Computed values

Zn2Y7H10 (No. 139) | DFT (r2SCAN) | bulk modulus K: 77 GPa
Ca3Fe2B4C4As2 (C2) | DFT (r2SCAN) | bulk modulus K: 108 GPa
BeWO4 (I41/amd) | DFT (r2SCAN) | bulk modulus K: 284 GPa
FeCuO2 (No. 161) | r²SCAN+U | bulk modulus K: 57 GPa; vs observed: FeCuO2 (delafossite): bulk modulus = 156 GPa (powder, 3rd-order Birch-Murnaghan fit to 10 GPa, high-pressure XRD)
Nb6Mg3O11 (No. 164) | DFT (r2SCAN) | bulk modulus K: 197 GPa
Hf2ZnO5 (No. 63) | DFT (r2SCAN) | bulk modulus K: 167 GPa
MnGa (Pmma) | DFT (r2SCAN) | bulk modulus K: 89 GPa
Be2VO4 (Cmce) | r²SCAN+U | bulk modulus K: 236 GPa
Pt2Co3Fe3 (No. 166) | DFT (r2SCAN) | bulk modulus K: 200 GPa
Mn3BSb (No. 221) | DFT (r2SCAN) | bulk modulus K: 105 GPa
InGaBiSb (R3m) | r²SCAN+rVV10 | bulk modulus K: 45 GPa
V3Te (No. 223) | DFT (r2SCAN) | bulk modulus K: 191 GPa
FeY (No. 63) | DFT (r2SCAN) | bulk modulus K: 62 GPa
WY2N4 (No. 227) | DFT (r2SCAN) | bulk modulus K: 186 GPa
Ba3Sr6La6Al6Re4O35 (Immm) | DFT (r2SCAN) | bulk modulus K: 169 GPa
InSe (No. 84) | r²SCAN+rVV10 | bulk modulus K: 12 GPa; vs observed: InSe (phase not stated): bulk modulus = 24 GPa
B3C3N2 (No. 115) | DFT (r2SCAN) | bulk modulus K: 378 GPa
B2S3 (No. 5) | DFT (r2SCAN) | bulk modulus K: 2 GPa
Cu2PdLa (No. 62) | r²SCAN+rVV10 | bulk modulus K: 97 GPa
P4S10 (No. 146) | r²SCAN+D4 | bulk modulus K: 6 GPa
CrFe3Al8 (P42/mnm) | DFT (r2SCAN) | bulk modulus K: 120 GPa
Sn8Mn16Nb7Ta (No. 25) | DFT (r2SCAN) | bulk modulus K: 91 GPa
Ta2TiO6 (No. 12) | r²SCAN+U | bulk modulus K: 237 GPa
BeCo6Si12 (No. 12) | DFT (r2SCAN) | bulk modulus K: 200 GPa
Ti2ZrN3 (No. 71) | DFT (r2SCAN) | bulk modulus K: 275 GPa
BaBe12Zn (Fm-3c) | DFT (r2SCAN) | bulk modulus K: 90 GPa
W3TiN4 (No. 5) | DFT (r2SCAN) | bulk modulus K: 380 GPa
Cr2Zn5N7 (No. 9) | DFT (r2SCAN) | bulk modulus K: 170 GPa
VAs2O4 (No. 135) | DFT (r2SCAN) | bulk modulus K: 71 GPa
CoBr2 (No. 122) | r²SCAN+rVV10 | bulk modulus K: 16 GPa; vs observed: CoBr2 (P-3m1): bulk modulus = 24.9 GPa
Rb3S2F (P63/m) | r²SCAN+rVV10 | bulk modulus K: 22 GPa
AlLi5Se4 (No. 111) | DFT (r2SCAN) | bulk modulus K: 38 GPa